Simulation summary

r²SCAN+SOC run on platinum(IV) selenide, 2D sheet (remark: doubtful: it includes the strain energy of another functional's geometry) finished: E_form = -0.43 eV per atom
PBEsol run on CoGe2Ni2PdSi2 (Pm), 2 + 2 superlattice finished: electronic density of states near the Fermi level (within about 0.4 eV) = 0.305 states/eV per atom
LDA run on gallium monoselenide, 2D sheet, two layers, parallel, Se over a hollow finished: electron affinity χ = 4.37 eV
HSE06 run on Bi2SeTe2, 2D sheet, two layers, parallel, Te over Te finished: calculated direct gap Eg,dir = 1.266 eV
MACE-MPA-0 (machine-learned potential) run on Ni2PdPtZn4 (Pmmm), 1 + 1 superlattice finished: average volume per atom = 13.4 A^3/atom
revPBE run on LaO8ScTa2 (I-4) (remark: doubtful: it includes the strain energy of another functional's geometry) finished: E_form = -2.91 eV per atom
rev-vdW-DF2 run on tungsten(IV) sulfide (P63/mmc) finished: me* = 0.53 m_0
PBEsol run on AsMg3Sb (P2/c), 2 + 2 superlattice finished: harmonic average of the effective mass of holes over crystal directions = 0.165 m_0
r2SCAN run on Mg2S3SeZn2 (Cm), 4 + 4 superlattice finished: mean nearest-neighbour (NN) distance of zinc for a coordination number of 4 = 2.380 Å, mean nearest-neighbour (NN) distance of magnesium for a coordination number of 4 = 2.463 Å
SevenNet-0 (machine-learned potential) run on Al2In2NPSb2 (P3m1), 2 + 2 superlattice finished: average volume per atom = 25.4 A^3/atom
TPSS run on Al2CoIr (P4/mmm) finished: electronic density of states near the Fermi level (within about 0.4 eV) = 0.297 states/eV per atom, spin polarisation near the Fermi level = 33.58 %
RPBE run on AsCd2EuSb (P3m1), 1 + 1 superlattice (remark: doubtful) finished: electronic density of states near the Fermi level (within about 0.4 eV) = 0.065 states/eV per atom, spin polarisation near the Fermi level = 38.90 %